Compound & Space group & System & Functional & ΔH$_f$ [eV atom⁻¹] & observed \\
\hline
MgCoC & P3 & - & r2SCAN & 0.07 & - \\
CCaN$_2$ & Pnnm & - & r2SCAN & -1.00 & CCaN2 (R-3m): formation enthalpy = -83.8 kcal/mol (298 K) \\
pyrite FeS2 & Pa-3 & no spin & r2SCAN+rVV10 & -0.56 & FeS2 (pyrite, Pa-3): formation enthalpy = -178.2 kJ/mol (298.15 K) \\
LaO$_6$STe & C2/m & - & r2SCAN+rVV10 & -2.08 & - \\
TaPd2Ge3 & Pmn21 & - & r2SCAN & -0.19 & - \\
GaSbSeSi & R3m & - & r2SCAN+rVV10 & -0.25 & - \\
YAg2ScO4 & Pbcm & - & r2SCAN & -2.48 & - \\
Fe-Ni-Ir compound Fe$_2$Ni$_2$Ir & Pmmm & - & r2SCAN & -0.11 & - \\